DFT results

hydroxylated α-cristobalite SiO₂(101) (single silanols, 4.9 OH/nm²), band of the Si-O stretch of OH bonded to Si (mixed with the bend of OH bonded to Si; motion of the slab's own bonds; the lower in wavenumber of 2 such; 2 modes per cell) at the reacting site after the step O-Ru(C5H5)* + H2O + H2O → O-Ru(OH)* + CpH + H2O (earlier: RuCp2 binds at O-H and loses Cp as CpH), lateral cell size 1.6 nm² by rev-vdW-DF2 (remark: the product may have lower forms) → mean length of the stretching bonds 1.650 Å